formula; symmetry; system; functional; result
orthorhombic Ti3BN; No. 63; -; DFT-r2SCAN; formation energy -1.2 eV/atom
orthorhombic YCrB4; No. 55; (211) surface plane; r²SCAN+rVV10; work function 4.1 eV
tetragonal Mg3Al13O2; No. 99; -; DFT-r2SCAN; volume 15 Å³/atom
Ga2Ge2O7; C2/m; -; DFT-HSE06; volume 11 Å³/atom
tetragonal Dy2NiCu3Si4; No. 115; -; DFT-r2SCAN; "phonon-limited resistivity at 300 K along the best direction in r2SCAN 9.63 μΩ cm; ratio of the highest to the lowest resistivity by direction in r2SCAN 1.29; phonon-limited resistivity at 77 K by Ziman's formula in r2SCAN 1.53 μΩ cm; rise of the phonon-limited resistivity with temperature at 300 K in r2SCAN 0.383 % per K; Drude lifetime of the electrons at 300 K in r2SCAN 17.4 fs; plasma energy in r2SCAN 4.99 eV"
rhombohedral SrMn2GaAs3; No. 160; j: 1.1, double counting: fixed, bands: r2scan, kelvin: 600; r²SCAN+DMFT at 600 K with J = 1.1 eV and a fixed double counting; resistivity's change with a tenth of the assumed scattering rate 87 %
cubic manganese gallate; No. 227; -; r²SCAN+U; magnetic moment 0.0 μB/atom
rhombohedral In3O3N; No. 166; -; DFT-HSE06; "calculated least direct gap 1.34 eV; calculated band gap with spin-orbit coupling 1.34 eV"
tetragonal ZnGaAlGeN4; No. 82; -; DFT-r2SCAN; bulk modulus 196 GPa
GeS; R-3m; -; HSE06 with spin-orbit coupling; "excess of the least direct gap over the band gap by HSE06 with spin-orbit coupling 0.42 eV; narrowing of HSE06's band gap by spin-orbit coupling 0.00 eV"
tetragonal Hf3ZrO8; No. 111; -; DFT-r2SCAN; formation energy -3.7 eV/atom
rhombohedral RhBO3; No. 167; -; r²SCAN, quasi-harmonic to first order; thermal expansion along c at 300 K by r2SCAN 11.2 10⁻⁶/K